First-principles data

Cu4 K1 S3 (space group P4/mmm), I_{S} defect (4-fold site), 1 of 12 replaced; PET-OMAD-S (machine-learned potential); ΔE_sub: 0.08 eV
Sb1 Se4 V1 (space group P-6m2), Mo_{V} defect, 1 of 4 replaced; SevenNet-0 (machine-learned potential) (remark: doubtful: it includes the strain energy of another functional's geometry); ΔE_sub: 0.04 eV
WMoO6 (space group P4mm), Ta substituting for W, 1 in 4; LDA; ΔE_sub: -0.51 eV
Pb1 S1 Se1 Sn1 (space group R3m), Ga_{Sn} defect, 1 of 7 replaced; PBEsol (remark: doubtful: it includes the strain energy of another functional's geometry); ΔE_sub: 0.22 eV
Si6CGe5 (space group Cm), Sn substituting for Si (site 3 of 6), 1 in 18; LDA; ΔE_sub: 0.48 eV
gamma-TiAl, Si_{Al} defect, 1 of 16 replaced; r²SCAN; ΔE_sub: -0.34 eV
Ge1 Si2 (space group Cm), As_{Ge} defect (site 4 of 4), 1 of 12 replaced; r²SCAN (remark: doubtful: it includes the strain energy of another functional's geometry); ΔE_sub: 0.55 eV
LiRuN (space group P63mc), Mn substituting for Ru, under +1.6% of biaxial strain in the (0001) plane (on the ordered crystal's own axes), 1 in 8; PBE (remark: doubtful: it includes the strain energy of another functional's geometry); ΔE_sub: -0.40 eV
Mg3ZnO4 (space group P21/m), N substituting for O (next to 3 Mg and 3 Zn), 1 in 16; PBE; ΔE_sub: 5.03 eV
CsCl-type RbI, S_{I} defect, 1 of 16 replaced; PBE; ΔE_sub: 2.75 eV
Ga2AlAsSb2 (space group P3m1), Si substituting for Al, 1 in 4; PET-OMAD-S (machine-learned potential); ΔE_sub: 0.65 eV
Ga1 In1 O4 Zn1 (space group R3m), Hg_{Ga} defect, 1 of 4 replaced; r²SCAN (remark: doubtful: it includes the strain energy of another functional's geometry); ΔE_sub: 6.11 eV
B2 AlNi, Ga_{Al} defect, 1 of 16 replaced; PET-OMat-S (machine-learned potential); ΔE_sub: 0.60 eV
InGaSbAs (space group R3m), Pb substituting for In, 1 in 7; SCAN (remark: doubtful: it includes the strain energy of another functional's geometry); ΔE_sub: 1.03 eV
Cu2 Ge2 La1 (space group I4/mmm), Al_{Ge} defect, 1 of 10 replaced; PBE; ΔE_sub: 0.34 eV
ordered Ge₀.₅Si₀.₅O₂ (space group P-42₁m), B_{Ge} defect, 1 of 4 replaced; PBE (remark: doubtful: it includes the strain energy of another functional's geometry); ΔE_sub: 1.61 eV
TlAlPAs (space group R3m), Cd substituting for Tl (next to 1 As and 3 P), 1 in 8; r²SCAN (remark: doubtful: it includes the strain energy of another functional's geometry); ΔE_sub: -0.36 eV
Mg2 O8 Pt3 (space group R-3m), In_{Mg} defect, 1 of 4 replaced; PBE (remark: doubtful: it includes the strain energy of another functional's geometry); ΔE_sub: 3.02 eV
3C-SiC (space group F-43m), B substituting for C, 1 in 16; SevenNet-l3i5 (machine-learned potential); ΔE_sub: 1.63 eV
Hf3ZrC3N (space group R3m), P substituting for C (site 3 of 3), 1 in 12; AM05 (remark: doubtful: it includes the strain energy of another functional's geometry); ΔE_sub: 1.03 eV
Pb2SeTe (space group R-3m), Tl substituting for Pb, 1 in 14; MACE-MPA-0 (machine-learned potential); ΔE_sub: 0.39 eV
Pd1 Se2 (space group Pa-3), Sb_{Se} defect, 1 of 16 replaced; PBE; ΔE_sub: -0.35 eV
cubic SrTiO₃ (space group Pm-3m), Ni_{Ti} defect, 1 of 8 replaced; WC; ΔE_sub: 8.12 eV
stannite-type Cu₂CdSnTe₄, Zn_{Cu} defect, 1 of 8 replaced; PBE; ΔE_sub: -0.53 eV